{"compound": "amorphous WO3 with 4.1 OH per nm² (a model of tungsten's native oxide) versus methylated amorphous SiO2 (a model of SiOCH), with 2.8 Si-CH3 and 1.4 OH per nm²", "system": "initial uptake of bis(ethylcyclopentadienyl)ruthenium after the inhibitor bis(dimethylamino)dimethylsilane (100 Pa; a full layer wherever it stays), precursor at 10 Pa", "method": "transition-state theory on HSE06-D3(BJ)//r²SCAN+rVV10 (no better than guessing on published processes)", "remark": "r2SCAN+rVV10 missed its lab check on sticking probabilities; first steps on ideal surfaces, not a film's selectivity; one patch of a glass that a learned potential made; the slab may have a lower form; this approach missed its lab check on selectivity; uptake on SiOCH may be too high; uptake on oxidised W may be too low", "log10 of the uptake rate ratio, surface-oxidized W versus SiOCH, 150 °C": -28.3, "log10 of the uptake rate ratio, surface-oxidized W versus SiOCH, 250 °C": -23.8, "log10 of the uptake rate ratio, surface-oxidized W versus SiOCH, 350 °C": -20.3}